Calculated properties

| Formula | Functional | Remark | Migration energy [eV] |
|---|---|---|---|
| diffusion of the Sc vacancy in bulk Al3Sc | DFT (r2SCAN) | this method missed its lab check | 3.88 |